Task: estimate the HSE06 ΔSCF on r²SCAN+rVV10 geometries result for a surface Ti atom (bonded to 4 O, and to O of the adsorbate; 1.5 Å below the adsorbate-free surface's top heavy atom) beside reacted acetone (turned into C3H7O2 (with OH from the slab, on Ti)) on hydroxylated anatase TiO$_{2}$ (001) facet with 4.7 singly coordinated OH groups per nm² (coverage 0.78 per nm²) (remark: the real surface's full reconstruction is left out; its calibration, in a metal, may not carry over; other products may be lower; less sure for a transition metal in a compound).
Answer: Ti 2p3/2 binding energy (referenced to the vacuum level of the adsorbate-free surface, calibrated to one measured line) 463.37 eV

Q: What does PBEsol ΔSCF on r²SCAN+rVV10 geometries give for a Ti atom (in Cl3Ti; bonded to 3 Cl, and to 2 O of the surface) of the adsorbed product of the step O-H* + TiCl4 → O-TiCl3* + HCl on hydroxylated monoclinic ZrO$_{2}$ ($\bar{1}$11) facet with 4.5 μ-OH groups per nm² (coverage 0.75 per nm²) (remark: its lab check passed, but had no case like this; its calibration, in a metal, may not carry over; the product may have lower forms; less sure, as electrons probably drifted into a level that the hole pulls down; less sure for a transition metal in a compound)?
A: The Ti 2p3/2 binding energy (referenced to the vacuum level of the adsorbate-free surface, calibrated to one measured line) is 461.74 eV.

Task: estimate the PBEsol ΔSCF on r²SCAN+rVV10 geometries result for a surface Ti atom (bonded to 3 N, and to 2 O of the adsorbate; 0.1 Å above the adsorbate-free surface's top heavy atom) beside reacted RuO4 (split into Ru (on Ti) and 4 × O (on Ti)) on bare TiN(111), ending in Ti (coverage 1.08 per nm²) (remark: its lab check passed, but had no case like this; its calibration, in a metal, may not carry over; other products may be lower).
Answer: E$_{B}$(Ti 2p3/2) (E$_{F}$ = 0, calibrated to one experimental line) 454.83 eV

Task: estimate the RPBE ΔSCF on r²SCAN+rVV10 geometries result for a surface Ti atom (bonded to H and 9 Ti, and to 2 O and C of the adsorbate; 0.5 Å above the adsorbate-free surface's top heavy atom) beside reacted acetylacetone (enol) (split into C5H7O (on Ti), O (on Ti) and H (on Ti)) on bare Ti(0001) slab (coverage 0.84 per nm²) (remark: its lab check passed, but had no case like this; other products may be lower).
Answer: E$_{B}$(Ti 2p3/2) (E$_{F}$ = 0, calibrated to one experimental line) 454.25 eV and Ti 2p3/2 chemical shift referenced to the substrate's own Ti 2p3/2 line 0.51 eV

Task: estimate the r²SCAN ΔSCF on r²SCAN+rVV10 geometries result for a Ti atom (in C9H17N2O3Ti; bonded to 2 N and C, and to O of the surface) of the adsorbed product of the step O-Ti(C5H5)(NMe2)2* + O3 → O-Ti(NMe2)2(C5H5O3)* (earlier: TiCp(NMe2)3 binds at O-H and loses NMe2 as HNMe2) on α-cristobalite SiO$_{2}$(101) surface with 4.9 single silanol groups per nm² (coverage 0.61 per nm²) (remark: its lab check passed, but had no case like this; its calibration, in a metal, may not carry over; the product may have lower forms; less sure for a transition metal in a compound).
Answer: Ti 2p3/2 binding energy (referenced to the vacuum level of the adsorbate-free surface, calibrated to one measured line) 461.96 eV

Q: What does PBEsol ΔSCF on r²SCAN geometries give for a Ti atom (bonded to 5 N at 2.07 to 2.12 Å and 1 O at 2.08 Å; bonded to the added O; 2.2 Å into the electrode from the electrode's outer plane against the amorphous HfO2) at O on N's site (in the electrode's outer plane against the amorphous HfO2) in a stack of metal-insulator-metal stack of amorphous HfO$_{2}$ and amorphous SiO$_{2}$ with TiN(001) electrodes (oxygen excess of 1.7 nm⁻²) (remark: atoms' shifts narrowly missed their lab check; one small model of the interface; the stack has a lower, rebuilt form)?
A: The Ti 2p3/2 core-electron binding energy (CEBE) from the Fermi level, with one-line calibration to experiment is 455.56 eV, the ΔE$_{B}$(Ti 2p) relative to the electrode-interior average without the defect is -0.01 eV, the Ti 2p core-level shift in the initial-state approximation, relative to the average for atoms inside the electrode in the absence of the defect is 0.03 eV and the total minus initial-state Ti 2p core-level shift, both measured from the mean line inside the electrode in the defect-free model is -0.04 eV.

Q: What does r²SCAN ΔSCF give for a Ti atom (bonded to 6 N at 2.08 to 2.37 Å; bonded to the added N; in the electrode's outer plane) at N on O's site (2.4 Å into the amorphous HfO2 from the electrode's outer plane) in a stack of amorphous HfO$_{2}$ sandwiched between TiN(001) electrodes (remark: atoms' shifts narrowly missed their lab check; one small model of the interface; the stack has a lower, rebuilt form; includes a wider rearrangement of the stack)?
A: The Ti 2p3/2 core-electron binding energy (CEBE) from the Fermi level, with one-line calibration to experiment is 455.19 eV and the ΔE$_{B}$(Ti 2p) relative to the electrode-interior average without the defect is 0.01 eV.

Q: What does PBEsol ΔSCF on r²SCAN geometries give for a Ti atom (bonded to 6 N at 1.77 to 2.41 Å; bonded to the added N; in the electrode's outer plane) at N on O's site (1.9 Å into the amorphous Al2O3 from the electrode's outer plane) in a stack of metal-insulator-metal stack (amorphous Al$_{2}$O$_{3}$, TiN(001) electrodes, O excess of 5.2 atoms/nm²) (remark: atoms' shifts narrowly missed their lab check; one small model of the interface; the stack has a lower, rebuilt form)?
A: The Ti 2p3/2 core-electron binding energy (CEBE) from the Fermi level, with one-line calibration to experiment is 455.70 eV, the ΔE$_{B}$(Ti 2p) relative to the electrode-interior average without the defect is 0.21 eV, the Ti 2p core-level shift in the initial-state approximation, relative to the average for atoms inside the electrode in the absence of the defect is -0.44 eV and the total minus initial-state Ti 2p core-level shift, both measured from the mean line inside the electrode in the defect-free model is 0.65 eV.

Task: estimate the r²SCAN ΔSCF on r²SCAN+rVV10 geometries result for a surface Ti atom (bonded to 8 Si, and to S of the adsorbate; 0.1 Å below the adsorbate-free surface's top heavy atom) beside reacted SF4 (split into S (on Si and Ti), 3 × F (on Ti) and F (on Si and Ti)) on bare C54-phase TiSi$_{2}$(001) (coverage 0.64 per nm²) (remark: its lab check passed, but had no case like this; the thin slab distorts; the surface is metastable, as it has a lower form; its calibration, in a metal, may not carry over; other products may be lower).
Answer: E$_{B}$(Ti 2p3/2) (E$_{F}$ = 0, calibrated to one experimental line) 453.79 eV

Q: What does PBEsol ΔSCF on r²SCAN+rVV10 geometries give for a Ti atom (bonded to 4 F, and to 2 O of the surface) of intact adsorbed TiF4 on hydroxylated monoclinic HfO2(-111), with 2.3 terminal OH and 2.3 bridging OH per nm² (coverage 0.76 per nm²) (remark: its lab check passed, but had no case like this; its calibration, in a metal, may not carry over; less sure, as electrons probably drifted into a level that the hole pulls down; less sure for a transition metal in a compound)?
A: The Ti 2p3/2 binding energy (referenced to the vacuum level of the adsorbate-free surface, calibrated to one measured line) is 463.76 eV.

Task: estimate the PBEsol ΔSCF on r²SCAN+rVV10 geometries result for a Ti atom (bonded to 4 Cl, and to As of the surface) of intact adsorbed TiCl4 on pristine GaAs (110) facet (coverage 0.74 per nm²) (remark: its lab check passed, but had no case like this; its calibration, in a metal, may not carry over; less sure, as electrons probably drifted into a level that the hole pulls down; less sure for a transition metal in a compound).
Answer: Ti 2p3/2 binding energy (referenced to the vacuum level of the adsorbate-free surface, calibrated to one measured line) 460.81 eV

Q: What does HSE06 ΔSCF on r²SCAN+rVV10 geometries give for a Ti atom (in Cl3Ti; bonded to 3 Cl, and to As of the surface) of the adsorbed product of the step TiCl4 → TiCl3* + Cl* on pristine InAs (110) facet (coverage 0.64 per nm²) (remark: its lab check passed, but had no case like this; its calibration, in a metal, may not carry over; the product may have lower forms; less sure, as electrons probably drifted into a level that the hole pulls down; less sure for a transition metal in a compound)?
A: The Ti 2p3/2 binding energy (referenced to the vacuum level of the adsorbate-free surface, calibrated to one measured line) is 461.14 eV.